PBE0-D3(BJ)//ωB97X-D3(BJ) gives the gas-phase reaction Al(CH3CH(CH3)O)(CH3)2 + Si(O)(OSiH3)3 → Al(CH3CH(CH3)O)(CH2)(CH3) + Si(OH)(OSiH3)3 (second reactant: a molecular model of a non-bridging oxygen, which is an Si-O radical; surface modeled: silica) (remark: not checked against measurements; the pair has a much lower bound form, so the molecule may stay on the site instead) an enthalpy of reaction at 298 K of -91.3 kJ/mol.
r2SCAN + Boltzmann transport with a constant relaxation time gives RuAl2 (space group I4/mmm) (r2SCAN structure) (remark: this method missed its lab check on Hall coefficients for a constant mean free path; its Fermi surface is small, so slight doping could change this greatly; it has a gap, or nearly one, in some functional, so may be no metal) an ordinary R_H (B ∥ a, B → 0, 295 K) of 832 ×10⁻¹⁰ m³/C, a low-field ordinary Hall coefficient R_H at 295 K for B ∥ c of 581 ×10⁻¹⁰ m³/C and an orientation-averaged normal Hall coefficient at 295 K (low field, negative for n-type conduction) of 748 ×10⁻¹⁰ m³/C.